DFT results

According to r²SCANh, BaInReO$_{6}$ (P$\bar{3}$1c) has a magnetization M of 0.00 μB per atom.
According to DFT (r2SCAN), the LiCo$_{2}$Si (100) surface (Fm$\bar{3}$m) (non-spin-polarized) has a surface formation energy of 2.58 J m-2.
At the r²SCAN+DMFT at 600 K with a fixed double counting level, Nb2Mn3Al (P63/mmc) (double counting: fixed, bands: r2scan, kelvin: 600) shows a spectral weight on magnetic ions normalised to the total at the poorer edge of the DMFT energy gap, assigned 0 if there is no gap or a broad band sets it of 0.00 %.
At the DFT (r2SCAN) level, BaAs2O6 (P4132) shows a mass per unit volume of 5.37 g/cm3, an energy above the convex hull of competing phases of 52 meV atom⁻¹ and a crystal binding energy relative to isolated atoms of 4.59 eV/atom.
At the r²SCANh level, CaAlTa2O6 (Pmmm) shows a theoretical bandgap of 0.65 eV.
At the r²SCAN+U level, CrV$_{3}$O$_{8}$ (P1) shows a mass per unit volume of 4.71 g/cm3.
According to PET-MAD, harmonic, on a structure that the potential relaxed and DFT didn't, Sc$_{4}$Mg$_{3}$Ag$_{3}$ (P4mm) has a lowest zone-center optical phonon frequency (MLIP, imaginary shown as negative) of 33 cm^-1, a ML-potential frequency of the top Gamma-point phonon excluding the LO shift of 264 cm^-1, a minimum phonon frequency over cell-doubling q-points with a machine-learned interatomic potential (negative values denote imaginary frequencies) of 26 cm^-1, a frequency of the most unstable phonon mode with a machine-learned interatomic potential (negative, or 0 if all modes are stable) of 0 cm^-1, a maximum phonon frequency (machine-learning potential) of 265 cm^-1 and an average vibrational frequency calculated with a machine-learned force field of 149 cm^-1.
At the r²SCAN+rVV10 level, Ni$_{2}$ZrS$_{4}$ (P2/m) shows a theoretical smallest direct gap of 0.56 eV.